Computed values

Compound; System; Method; Remark; lg(r_net / s⁻¹) per site, competing pathways excluded, T = 150 °C; lg(r_net / s⁻¹) per site, competing pathways excluded, T = 250 °C; lg(r_net / s⁻¹) per site, competing pathways excluded, T = 350 °C
amorphous SiO2 with 4.1×10¹⁴ OH/cm²; "reaction O-[C6H15Si]* + Hf(NMe2)4 → O-Hf(NMe2)3* + [C6H15Si]NMe2 (Hf(NMe2)4 = tetrakis(dimethylamido)hafnium) at a full inhibitor layer of butyl(dimethylamino)dimethylsilane (bound by SiMe2(nBu)(NMe2) + H* → SiC6H15* + C2H7N; 2.1 per nm²), 10 Pa gas pressure, 1.45 nm² cell"; transition-state theory on r²SCAN+rVV10; "not checked against measurements; from a constrained structure, not a true saddle; one patch of a glass that a learned potential made; the separated products may be too high; the slab has a lower form; the true top may be higher; with estimated vibrations"; -17.6; -15.3; -13.7